Calculated properties

Calculations on the (001) surface of TaTi2O6 (P42/mnm) (4.5 Å film) with DFT (r2SCAN) yield a largest spin moment on one atom of 0.371 μB.
Calculations on DyTlSe2 (R-3m, #166) with DFT (LDA) yield a largest spin moment on one atom of 5.004 μB.
Calculations on the (001) surface of DyAgTe2 (P-421m, #113) (4.7 Å slab) with HISS yield a largest spin moment on one atom of 5.029 μB.
Calculations on a neutral F interstitial in double perovskite Ca2FeOsO6 (P21/c) (40-atom cell) with r²SCAN+rVV10 (remark: doubtful) yield a largest spin moment on one atom of 3.926 μB.
With LC-ωPBE, we obtain for C_N in VNCl4 (P-1, #2) (substituted fraction x = 1/6) (remark: doubtful: differences from other cells or methods may come from unequal k-meshes, smearings or other settings) a largest spin moment on one atom of 1.053 μB.
Calculations on Ho2CN2O2 (P-3m1, #164) with hybrid DFT (HSE06) yield a largest spin moment on one atom of 3.947 μB.
With r²SCAN+rVV10, we obtain for the (100) surface of beta-BiFeO3 (Pnma) (11.1 Å film) (remark: not the ground state; doubtful: the result may have an error that comes from the set-up or the analysis) a largest spin moment on one atom of 4.056 μB.
Calculations on Tl3CoCl5 (I4/mcm, #140) with BEEF-vdW yield a largest spin moment on one atom of 2.434 μB.
Calculations on the (110) surface of BaSr2CrF8 (P-1) (3.5 Å film) with HISS yield a largest spin moment on one atom of 3.297 μB.
With DFT-PBEsol, we obtain for the (10-10) surface of LaVN2 (P3121, #152) (16.0 Å slab) (remark: doubtful) a largest spin moment on one atom of 0.649 μB.
Calculations on Y_Hf in tetragonal strontium hafnate (substituted fraction x = 1/6) with DFT-PBEsol (remark: doubtful: the cell's symmetry or starting geometry may have kept it from a lower structure) yield a largest spin moment on one atom of 0.235 μB.
With TASK, we obtain for CaNi4O8 (R-3m, #166) a largest spin moment on one atom of 1.741 μB.
Calculations on Cs4IrS2O2 (P-1, #2) with DFT (LDA) (remark: doubtful: the smearing may have much effect on the result) yield a largest spin moment on one atom of 0.541 μB.
With DFT (r2SCAN), we obtain for Na6CoSe4 (P63mc, #186) a largest spin moment on one atom of 2.419 μB.
With DFT-PBEsol, we obtain for Tl2MnCl2Br4 (I4/mmm, #139) a largest spin moment on one atom of 2.792 μB.
With mBJ, we obtain for MgVO3 (Cmcm, #63) a largest spin moment on one atom of 0.937 μB.
Calculations on the (100) surface of Y2MnAsO8 (I-4m2, #119) (3.5 Å slab) with optPBE-vdW yield a largest spin moment on one atom of 1.555 μB.
With DFT (r2SCAN), we obtain for the (100) surface of Cs2MnF2Cl4 (I4/mmm) (6.9 Å film) a largest spin moment on one atom of 2.670 μB.
With DFT-PBEsol, we obtain for N_O (6-fold site) in A-type yttrium oxide (P-3m1, #164) (substituted fraction x = 1/18) (remark: doubtful: differences from other cells or methods may come from unequal k-meshes, smearings or other settings) a largest spin moment on one atom of 0.729 μB.
Calculations on a neutral Zn vacancy (site 1 of 4) in Hg2Zn4S3Se3 (P1) (24-atom cell) with DFT (LDA) yield a largest spin moment on one atom of 0.000 μB.
Calculations on AgSnCrSe3 (Cmcm) with HSEsol yield a largest spin moment on one atom of 3.145 μB.
Calculations on K2PuCl6 (C2/m, #12) with hybrid DFT (HSE06) yield a largest spin moment on one atom of 3.924 μB.
With HISS, we obtain for CuMnSeTe (Cm) a largest spin moment on one atom of 4.404 μB.
Calculations on FeZnSnO4 (Imma, #74) with HISS yield a largest spin moment on one atom of 3.606 μB.